Computed values

Formula  Symmetry  Case  Theory  Remark  Result
wurtzite aluminium nitride  P63mc, No. 186  Zn_Al–Zn_Al pair, charge 0, spin 1, about Cs symmetry, nucleus: N with 3 Al at 1.90 Å and 1 Zn at 2.30 Å, 3.16 Å from the atom with the most spin  HSE06  sensitive to the k-mesh  ¹⁴N isotropic hyperfine coupling constant 9.97 MHz; dipolar hyperfine coupling T of ¹⁴N (A∥ = A_iso + 2T) 15.5 MHz; ¹⁴N nuclear quadrupole coupling constant 5.43 MHz; η 0.00; spin density integrated over the atom's Voronoi cell 0.657 electrons; s-projected spin magnetization within the atom's PAW sphere 0.016 electrons
beta-Si3N4  P63/m  Os on Si's site, charge -1, spin 1/2, about Cs symmetry, nucleus: N with 2 Si at 1.66 to 1.68 Å and 1 Os at 2.01 Å, 2.01 Å from the atom with the most spin, mean of 2 alike  DD-PBE0 on HSE06 geometries  -  ¹⁴N isotropic hyperfine coupling constant 1.57 MHz; dipolar hyperfine coupling T of ¹⁴N (A∥ = A_iso + 2T) 3.26 MHz; ¹⁴N nuclear quadrupole coupling constant -1.95 MHz; spin density integrated over the atom's Voronoi cell 0.071 electrons
h-boron nitride  -  C_B–H_i pair, at the measured lattice, charge +1, spin 1/2, about C3v symmetry, nucleus: N with 3 B at 1.43 to 1.46 Å, 3.23 Å from the atom with the most spin, mean of 3 alike  PBEsol on HSE06 geometries  this charge is never the stable one  ¹⁴N isotropic hyperfine coupling constant 0.67 MHz; dipolar hyperfine coupling T of ¹⁴N (A∥ = A_iso + 2T) 1.73 MHz; ¹⁴N nuclear quadrupole coupling constant -0.21 MHz; spin density integrated over the atom's Voronoi cell 0.034 electrons
alpha-gallium mononitride  -  Li_Ga–Si_Ga pair, charge +1, spin 1, about C1 symmetry, nucleus: N with 3 Ga at 1.90 to 1.92 Å and 1 Li at 1.93 Å, 3.37 Å from the atom with the most spin  r²SCAN on HSE06 geometries  in a test radical the isotropic part was over 25% off the all-electron value  ¹⁴N isotropic hyperfine coupling constant 5.32 MHz; dipolar hyperfine coupling T of ¹⁴N (A∥ = A_iso + 2T) 2.69 MHz